Simulation summary

formula & symmetry & theory & result & measured \\
\hline
A7 Sb & - & r²SCAN+rVV10 & bulk modulus B$_0$ 40 GPa & bulk modulus 38.3 GPa (measurement temperature between 1 and 300 K) \\
DyK$_3$As$_2$S$_8$ & C2/c & r²SCAN+rVV10 shifted to the HSE06 gap & n (λ = 589 nm, E at 31° to a) 2.12; refractive index n for 589 nm light polarised at 58° to the c axis 2.24; n$_b$(589 nm) 2.27 & - \\
Ni$_6$Mg$_2$BC & Fm$\bar{3}$m & DFT-r2SCAN & N(E$_F$) 0.81 per eV per atom & - \\
C$_{14}$H$_6$Ag$_2$N$_2$O$_{10}$U & P$\bar{1}$ & r²SCAN+rVV10 & distance to the convex hull 204 meV/atom; cohesive energy 5.64 eV/atom; ρ 3.51 g cm⁻³; formation energy per atom including spin-orbit coupling -0.715 eV/atom & - \\